Calculated properties

crystal & space group & case & method & result \\
\hline
AgCuHgGeTe4 & I-4 & - & hybrid DFT (HSE06) & Λ at κ$_{cum}$/κ$_L$ = 0.5 (HSE06 phonon BTE, 300 K) 89.9 nm; fraction of the scattering of heat-carrying phonons arising from four-phonon (4ph) processes in an HSE06 Boltzmann transport calculation at room temperature 19.8 % \\
magnesium polonide & F$\bar{4}$3m & - & r2SCAN+rVV10 & max. AOFM for longitudinal acoustic waves 2.54 10⁻¹⁵ s³/kg; maximum Brillouin figure of merit n⁷p²/(ρv) 6.6 10⁻⁹ m² s/kg; maximum stress-optic coefficient 19.3 per TPa \\
MgAl2S4 & R-3m & - & r2SCAN+rVV10 & modulus of rigidity 24 GPa; E 60 GPa \\
HoCd$_3$Pb & Imma & (011)-oriented surface & DFT (r2SCAN) & work function φ 4.18 eV \\